Within DFT (r2SCAN), Ga$_8$P$_6$Se$_2$S (C222$_1$, #20) is found to have an electronic permittivity by r2SCAN of 8.34.

Within DFT (r2SCAN), GaGe$_2$Te (R3m, #160) is found to have an electronic permittivity by r2SCAN of 11.10.

Within DFT (r2SCAN), Bi$_4$Re$_2$O$_{13}$ (Pc, #7) is found to have an electronic permittivity by r2SCAN of 4.16.

Li$_2$CaO$_2$ (P$\bar{3}$m1, #164) was studied in DFT (r2SCAN), where its electronic permittivity by r2SCAN equals 3.14.

Within DFT (r2SCAN), Ra$_2$SrI$_6$ (Immm, #71) is found to have an electronic permittivity by r2SCAN of 3.53.

Ba2BiSbO6 (R-3) was studied in DFT (r2SCAN), where its electronic permittivity by r2SCAN equals 4.90.

Within DFT (r2SCAN), KCl3 (Pnma) is found to have an electronic permittivity by r2SCAN of 3.21.

SrAlSiN$_3$ (Cc, #9) was studied in DFT (r2SCAN), where its electronic permittivity by r2SCAN equals 4.56.

CsAsTeO$_6$ (P312, #149) was studied in DFT (r2SCAN), where its electronic permittivity by r2SCAN equals 2.95.

ZnTa2O6 (P42/mnm) was studied in DFT (r2SCAN), where its electronic permittivity by r2SCAN equals 5.10.

Within DFT (r2SCAN), LiScAs$_2$O$_7$ (C2, #5) is found to have an electronic permittivity by r2SCAN of 3.21.

Within DFT (r2SCAN), TlSH (P2$_1$/m, #11) is found to have an electronic permittivity by r2SCAN of 6.95.